Computed values

a regular Al–Sn bond near the a-Al₂O₃/SnO(001) interface (0.7 Å into the SnO from interface 1, total charge 0, reaction: Al-Sn + NH3 → Al-NH2 + H-Sn) was studied in HSE06+D3(BJ) (remark: one path at one site in one model; may include a change elsewhere in the stack; not checked against measurements), where its initial-state energy on the reaction path, measured from the bare neutral site and isolated NH₃ equals -0.57 eV, its ETS relative to neutral site + NH₃(g) equals 2.16 eV and its EFS relative to neutral site + NH₃(g) equals 0.55 eV. Within HSE06, a regular Si-Si bond near the SiO₂/Si₀.₅Ge₀.₅(001) interface with Si₀.₅Ge₀.₅ strained to Si (1.6 Å into the Si0.5Ge0.5 from interface 1, total charge 0, reaction: Si-Si + NH3 → Si-NH2 + H-Si) (remark: one path at one site in one model; the bonds that change differ from those named; an end point may not be fully relaxed; the start differs between HSE06 and r2SCAN; not checked against measurements) is found to have an initial-state energy on the reaction path, measured from the bare neutral site and isolated NH₃ of 0.38 eV. Within RPBE, a regular Si-O bond near the interface of amorphous HfO2 on amorphous SiO2 (1.3 Å into the amorphous SiO2 from interface 1, total charge 0, reaction: among the atoms of Si-O + NH3, a step that breaks Hf-O, Hf-O, Si-O, Si-N and N-H and forms Si-N and O-H) (remark: one path at one site in one model; may include a change elsewhere in the stack; not checked against measurements) is found to have an initial-state energy on the reaction path, measured from the bare neutral site and isolated NH₃ of 0.96 eV and an EFS relative to neutral site + NH₃(g) of 1.38 eV. a regular Si-N bond in the near-interface region between nitrided SiO₂ and the polar faces of 4H-SiC (0.3 Å into the amorphous SiO2 from interface 1, the Si face, (0001), of 4H-SiC against nitrided SiO2, total charge 0, reaction: Si-N + NH3 → Si-NH2 + H-N) was studied in r2SCAN (remark: one path at one site in one model; not checked against measurements), where its initial-state energy on the reaction path, measured from the bare neutral site and isolated NH₃ equals 0.11 eV and its EFS relative to neutral site + NH₃(g) equals 2.31 eV.